Calculated properties

bare amorphous InGaZnO4 substrate, surface O atom (bonded to Ga, Zn and In, and to Hf of the adsorbate; 1.7 Å below the adsorbate-free surface's top heavy atom) beside intact adsorbed Hf(NMe2)4, adsorbed at an areal density of 0.86/nm² by r2SCAN on r2SCAN+rVV10 geometries (remark: one small patch, and a learned potential made the glass; partly dissociated, with a bond stretched by over 18%) => Bader charge of O (ground state) -1.33 e, Bader charge of O (with the core hole, counting its charge) -0.83 e